Computed values

alpha-quartz SiO2 [P3221], Hf on Si's site next to interstitial H, charge 0, spin 1/2, about C1 symmetry, nucleus: O with 1 Si at 1.60 Å and 1 Hf at 1.92 Å, 2.3 Å from the atom with the most spin | r²SCAN on HSE06 geometries (remark: this charge is never the stable one) | ¹⁷O quadrupole coupling constant -2.66 MHz | spin density integrated over the atom's Voronoi cell 0.042 electrons
surface reaction CH3C(O)CC(CH3)O_ads → CH3C(C)O_ads + CH3CO_ads over Ir(111) | harmonic transition-state theory on RPBE//rev-vdW-DF2 | log10(kf/s⁻¹) at 200 °C 3.4 | log10(kf/s⁻¹) at 300 °C 5.0 | log10(kf/s⁻¹) at 400 °C 6.0 | 300 °C reverse rate constant per site at unit coverages, log10(k/s⁻¹) -1.5
beta-Ga2O3 [C2/m], Li on Ga's site next to Li on Ga's site, in its lowest form at each charge | r2SCAN (remark: the pair may not be bound; not checked against measurements) | relaxation volume in charge state -3 with the Fermi level at the valence band maximum 5.4 Å3 | relaxation volume at charge -3, Fermi level at the bottom of the conduction band -16.3 Å3
F_i in a-In-Ga-Zn-O (In:Ga:Zn = 3:1:2), at a site where it rests at charge -1 as a fluoride ion, with F bonded to Zn at 2.02 Å, Zn at 2.07 Å, In at 2.31 Å, Fermi level at the conduction band minimum, against ½F2 | HISS (remark: a learned potential made the glass; not checked against measurements; one site in one model) | defect formation energy E^f[X^q] for q = -1 -3.55 eV
2H-tungsten diselenide, Au_W | HSE06 (remark: spin-orbit coupling matters here, and is left out; less sure for a partly filled d or f shell) | donor level (+1/0) above Ev 0.23 eV | donor level (+1/0) below Ec 1.29 eV | acceptor level (0/-1) above Ev 0.88 eV | acceptor level (0/-1) below Ec 0.64 eV
reaction AlH(CH3CH(CH3)O)* → Al(CH3CH(CH3)O)* + H* on Al-terminated Al3Ti(110) | RPBE//rev-vdW-DF2 (remark: this method puts whole depositions too far uphill) | ΔEr (each adsorbed species calculated separately) 0.44 eV
interstitial H in amorphous In-Ga-Zn oxide (In:Ga:Zn = 2:2:1), 168-atom sample no. 4 | r²SCAN + transition-state theory (remark: a learned potential made the glass; the activation energy is too high, to judge by measurements) | activation energy for defect diffusion (charge +1, 100–400 °C) 1.21 eV | Arrhenius pre-exponential of the diffusivity as log10(D0 in cm²/s), q = +1, T = 100–400 °C -2.5
P21/c Hf0.5Zr0.5O2 with 3.12% of the cations replaced by Ge, stress-free, one quasi-random Zr16Hf15GeO64 cell | r²SCAN+rVV10 | mean Born dynamical charge of Ge 4.45 e | mean Born dynamical charge of Hf 5.17 e | mean Born dynamical charge of Zr 5.26 e | mean Born dynamical charge of O -2.60 e
Mo substituting for B in free-standing single-layer h-BN | HSE06 (remark: such sites, shapes and spins missed their lab check) | μ_spin, net, at charge -1 4 μ_B | nearest-neighbour Mo–N distance in charge state -1 2.01 Å | Bader charge of the Mo atom in charge state -1 0.90 e
bare cubic TaN(100), distorted, O atom (bonded to H and C, and to Ta of the surface) of intact adsorbed iPrOH, coverage 0.65 per nm² | r²SCAN ΔSCF on r²SCAN+rVV10 geometries (remark: its lab check passed, but had no case like this; the thin slab distorts; the surface is metastable, as it has a lower form; the slab is probably too thin, so it may be 0.4 eV off) | oxygen 1s electron binding energy below the Fermi level after calibration against a single experimental peak 534.40 eV
vacancy-compensated antipolar Pbca-ZrO2 (12.5 cation% Al, 6.25 cation% Ge, 3.12% of O sites vacant), stress-free, one quasi-random Zr26Al4Ge2O62 cell | PBEsol (remark: not checked against measurements) | pseudocubic short-axis length 4.984 Å | intermediate pseudocubic lattice constant 5.057 Å | longest pseudocubic lattice constant 5.199 Å
gaseous La(NH2), name: amidolanthanum | ωB97M-V without VV10//ωB97X-D3(BJ) (remark: not checked against measurements) | static isotropic electronic polarizability α_iso 28.9 Å3